Computed values

We ran DFT-r2SCAN on LaMg5Ga2 (Immm) and found that its density of states at the Fermi level is 0.36 per eV per atom.
When YMg3Au4 (P4/mmm) is calculated with DFT-r2SCAN, the density of states at the Fermi level is 0.39 per eV per atom.